Calculated properties

Calculations on thermal ALD of MoSi2 on Mo/Si-terminated tetragonal MoSi2(110) from Mo((CH3)3CN)2(N(CH3)2)2, then SiH2I2 (doses: 10 Pa for 2 s then 100 Pa for 10 s, with 5 s purges) with a mean-field microkinetic model on rev-vdW-DF2 (worse than guessing on published processes) (remark: this model missed its lab check; growth from the precursor alone may be false; the model has no sink for the precursor's carbon, so any that stays limits growth; some by-products' volatility is assumed; saturation is unsure, as dense layers rebuild the surface; no growth of MoSi2, with solid Si3N4 favoured; that may be false, as this functional puts deposition too far uphill) yield a net growth per cycle (GPC) of Mo at 100 °C of 0.00 atoms/nm², a net growth per cycle (GPC) of Si at 100 °C of 0.00 atoms/nm², a net growth per cycle (GPC) of Mo at 200 °C of 0.00 atoms/nm² and a net growth per cycle (GPC) of Si at 200 °C of 0.0092 atoms/nm².